1. PF3 adlayer on Si-terminated Mo5Si3(110), 1.01 nm² cell: rev-vdW-DF2 (remark: at best metastable in rev-vdW-DF2) work function at a coverage of 5.0 per nm² 5.51 eV, average QTAIM (Bader) charge per adsorbate at 5.0 nm⁻² -0.22 e
2. cubic W in Im-3m, #229, isolated [100] wire in vacuum, 0.62 nm in diameter,, 6 atoms per repeat: RPBE on rescaled r²SCAN geometries (remark: this method missed its lab check on elements' work functions) work function Φ 3.85 eV
3. O adsorbed on clean Cu(111), coverage 9.1 nm⁻², 0.66 nm² cell: RPBE//r²SCAN+rVV10 (remark: a rebuilt layer, which a real surface needn't reach; r2SCAN+rVV10 missed its lab check on level shifts) Φ 4.52 eV, ΔWF vs. unmodified surface -0.15 eV
4. initially bare CoSi2(111), ending in a Si-Co-Si trilayer, after adsorbing 12.8 F per nm², 1.10 nm² cell: r²SCAN+rVV10 (remark: a rebuilt layer, which a real surface needn't reach) Φ 6.79 eV, ΔWF vs. unmodified surface 1.46 eV
5. CH3CH(CH2)CH3 on γ-phase TiAl(110) with Al termination, 1.37 nm² cell: rev-vdW-DF2 (remark: the surface itself rearranges; at best metastable in rev-vdW-DF2; may be far too high, as forms that rebuild the surface were set aside) work function at a coverage of 6.6 per nm² 4.08 eV, average QTAIM (Bader) charge per adsorbate at 6.6 nm⁻² -0.71 e
6. homoatomic Ru adatoms on the ruthenium (0001) surface, 1.02 nm² cell: rev-vdW-DF2 (remark: lies above a mixture of thinner and denser layers in rev-vdW-DF2) work function at a coverage of 3.9 per nm² 4.66 eV, average QTAIM (Bader) charge per adsorbate at 3.9 nm⁻² -0.03 e, work function at a coverage of 5.9 per nm² 4.64 eV, average QTAIM (Bader) charge per adsorbate at 5.9 nm⁻² -0.05 e, work function at a coverage of 7.9 per nm² 4.78 eV, average QTAIM (Bader) charge per adsorbate at 7.9 nm⁻² -0.04 e
7. orthorhombic NiSi in Pnma, #62, free-standing (001) nanofilm (thickness 0.84 nm), 12 atomic layers, both faces Si-terminated and cut 0.59 Å above the next Ni layer, with 5.9 N atoms/nm² adsorbed in an ordered layer on the top face: PBEsol on rescaled r²SCAN geometries (remark: this method missed its lab check on elements' work functions) mean work function φ (upper and lower surfaces) 4.72 eV
8. an adlayer of AlCl on Al-terminated RuAl(100), 1.07 nm² cell: rev-vdW-DF2 work function at a coverage of 9.3 per nm² 5.06 eV
9. layer of F adatoms on the Si-terminated (111) surface of NiSi2, 1.15 nm² cell: rev-vdW-DF2 work function at a coverage of 0.9 per nm² 4.98 eV, average QTAIM (Bader) charge per adsorbate at 0.9 nm⁻² -0.86 e, work function at a coverage of 2.6 per nm² 5.53 eV, average QTAIM (Bader) charge per adsorbate at 2.6 nm⁻² -0.86 e, work function at a coverage of 5.2 per nm² 6.22 eV, average QTAIM (Bader) charge per adsorbate at 5.2 nm⁻² -0.85 e
10. an adlayer of MoCp on Si-terminated Mo3Si(110), 2.03 nm² cell: rev-vdW-DF2 work function at a coverage of 2.0 per nm² 3.81 eV, average QTAIM (Bader) charge per adsorbate at 2.0 nm⁻² 0.24 e, work function at a coverage of 3.0 per nm² 3.75 eV, average QTAIM (Bader) charge per adsorbate at 3.0 nm⁻² 0.15 e, work function at a coverage of 3.4 per nm² 3.77 eV, average QTAIM (Bader) charge per adsorbate at 3.4 nm⁻² 0.13 e
11. Ag in Fm-3m, free-standing 1.74 nm thick (110) film, 12 atomic layers: PBEsol on rescaled r²SCAN geometries (remark: this method missed its lab check on elements' work functions) work function Φ 4.33 eV
12. pseudomorphic Rh on Ir(111), 1 monolayer: r²SCAN+rVV10 WF 5.15 eV, d_min(first layer–Ir_sub) 2.66 angstrom, QTAIM (Bader) charge per atom of the first layer -0.02 e, top-layer spin magnetic moment per atom (Hirshfeld, absolute value) 0.22 μB, surface-layer d-band centre with respect to the Fermi level -1.92 eV
13. NiAl in Pm-3m, free-standing 1.73 nm thick (111) film, 21 atomic layers, both faces Al-terminated: DFT-r2SCAN (remark: this method missed its lab check on elements' work functions) work function Φ 4.32 eV
14. one Ni atom on free-standing pristine graphene, at 2% biaxial tension, where it lands, in a periodic sheet of 72 atoms: r²SCAN+rVV10 adatom-side work function 4.06 eV
15. tetragonal MoSi2(112) slab with Si termination and a SiH3 adsorbate layer, 1.24 nm² cell: rev-vdW-DF2 work function at a coverage of 0.8 per nm² 4.63 eV, average QTAIM (Bader) charge per adsorbate at 0.8 nm⁻² 0.05 e, work function at a coverage of 2.4 per nm² 4.75 eV, average QTAIM (Bader) charge per adsorbate at 2.4 nm⁻² 0.05 e, work function at a coverage of 3.2 per nm² 4.81 eV, average QTAIM (Bader) charge per adsorbate at 3.2 nm⁻² 0.06 e
16. Nb in Im-3m, free-standing 0.5 nm thick (100) film, 3 atomic layers: RPBE on rescaled r²SCAN geometries (remark: this method missed its lab check on elements' work functions) work function Φ 3.49 eV
17. Br adsorbed on clean Pt(111), coverage 1.2 nm⁻², 0.80 nm² cell: r²SCAN+rVV10 (remark: r2SCAN+rVV10's magnetism here may be an artefact; this method missed its lab check on level shifts) Φ 5.45 eV, ΔWF vs. unmodified surface -0.35 eV
18. CH3CH(CH2)CH3 adsorbed on Al/Rh-terminated RhAl(110), 1.01 nm² cell: rev-vdW-DF2 work function at a coverage of 1.0 per nm² 4.66 eV, average QTAIM (Bader) charge per adsorbate at 1.0 nm⁻² -0.20 e, work function at a coverage of 3.0 per nm² 4.27 eV, average QTAIM (Bader) charge per adsorbate at 3.0 nm⁻² -0.23 e, work function at a coverage of 4.0 per nm² 4.26 eV, average QTAIM (Bader) charge per adsorbate at 4.0 nm⁻² -0.22 e
19. Mo in Im-3m, free-standing 0.6 nm diameter [110] nanowire, 8 atoms per repeat: RPBE on rescaled r²SCAN geometries (remark: this method missed its lab check on elements' work functions) work function Φ 3.79 eV
20. one Al atom adsorbed on 2% biaxially tensile-strained free-standing pristine graphene, where it lands, in a periodic sheet of 72 atoms: r²SCAN+rVV10 adatom-side work function 3.66 eV
21. pseudomorphic Au film on Pd(100), 3 monolayers: r²SCAN+rVV10 (remark: the slab's magnetism may be an artefact) WF 5.29 eV, d_min(first layer–Pd_sub) 2.84 angstrom, QTAIM (Bader) charge per atom of the first layer -0.03 e, top-layer spin magnetic moment per atom (Hirshfeld, absolute value) 0.00 μB, surface-layer d-band centre with respect to the Fermi level -3.66 eV
22. tetragonal Mo2N in I41/amd, #141, isolated [100] wire in vacuum, 0.8 nm in diameter,, 18 atoms per repeat, as Mo12N6: DFT-r2SCAN (remark: this method missed its lab check on elements' work functions; partly reconstructed from the ideal cut) work function Φ 3.92 eV
23. hexagonal MoP in P-6m2, #187, isolated [0001] wire in vacuum, 0.59 nm in diameter,, 6 atoms per repeat, as Mo3P3: PBEsol on rescaled r²SCAN geometries (remark: this method missed its lab check on elements' work functions) work function Φ 4.21 eV
24. an adlayer of OH on Rh(111), 1.01 nm² cell: rev-vdW-DF2 (remark: lies above a mixture of thinner and denser layers in rev-vdW-DF2) work function at a coverage of 6.0 per nm² 5.08 eV, average QTAIM (Bader) charge per adsorbate at 6.0 nm⁻² -0.42 e, work function at a coverage of 9.9 per nm² 5.42 eV, average QTAIM (Bader) charge per adsorbate at 9.9 nm⁻² -0.41 e, work function at a coverage of 14.9 per nm² 5.13 eV, average QTAIM (Bader) charge per adsorbate at 14.9 nm⁻² -0.39 e
25. tetragonal Al3Ti in I4/mmm, #139, free-standing (101) nanofilm (thickness 0.79 nm), D022 structure, 9 atomic layers, both faces Al-terminated and cut 0.87 Å above the next Al layer: PBEsol on rescaled r²SCAN geometries (remark: this method missed its lab check on elements' work functions) work function Φ 4.03 eV
26. TiN(100), bare before modification, with each of 2.8 N per nm² replaced by 3 Cl, 0.71 nm² cell: RPBE//r²SCAN+rVV10 (remark: a rebuilt layer, which a real surface needn't reach) Φ 4.50 eV, ΔWF vs. unmodified surface 1.87 eV
27. adlayer of CH3O on the Si termination of MnP-type RhSi(011) in the b < a < c setting, 1.58 nm² cell: rev-vdW-DF2 work function at a coverage of 0.6 per nm² 4.78 eV, average QTAIM (Bader) charge per adsorbate at 0.6 nm⁻² -0.80 e, work function at a coverage of 2.5 per nm² 4.64 eV, average QTAIM (Bader) charge per adsorbate at 2.5 nm⁻² -0.80 e, work function at a coverage of 5.1 per nm² 4.49 eV, average QTAIM (Bader) charge per adsorbate at 5.1 nm⁻² -0.79 e
28. N(CH3)2 adsorbate layer on Si-terminated IrSi(011), indexed with b < a < c, 1.57 nm² cell: rev-vdW-DF2 work function at a coverage of 0.6 per nm² 4.63 eV, average QTAIM (Bader) charge per adsorbate at 0.6 nm⁻² -0.67 e, work function at a coverage of 1.3 per nm² 4.44 eV, average QTAIM (Bader) charge per adsorbate at 1.3 nm⁻² -0.69 e, work function at a coverage of 1.9 per nm² 4.26 eV, average QTAIM (Bader) charge per adsorbate at 1.9 nm⁻² -0.70 e
29. RuSi in Pm-3m, free-standing 1.24 nm thick (110) film, 6 atomic layers: PBEsol on rescaled r²SCAN geometries (remark: this method missed its lab check on elements' work functions) work function Φ 5.03 eV
30. C6H6 overlayer on C54 TiSi2(131) (mixed Si/Ti termination, a < b < c), 1.84 nm² cell: rev-vdW-DF2 work function at a coverage of 2.2 per nm² 3.33 eV, average QTAIM (Bader) charge per adsorbate at 2.2 nm⁻² -0.23 e, work function at a coverage of 2.7 per nm² 3.16 eV, average QTAIM (Bader) charge per adsorbate at 2.7 nm⁻² -0.19 e
31. pseudomorphic Ag film on Ta(110), 2 monolayers: r²SCAN+rVV10 WF 4.09 eV, d_min(first layer–Ta_sub) 2.86 angstrom, QTAIM (Bader) charge per atom of the first layer -0.27 e, top-layer spin magnetic moment per atom (Hirshfeld, absolute value) 0.00 μB, surface-layer d-band centre with respect to the Fermi level -4.40 eV
32. hexagonal TaN in P-6m2, #187, isolated [0001] wire in vacuum, 0.62 nm in diameter,, 8 atoms per repeat, as Ta4N4: PBEsol on rescaled r²SCAN geometries (remark: this method missed its lab check on elements' work functions; partly reconstructed from the ideal cut) work function Φ 3.77 eV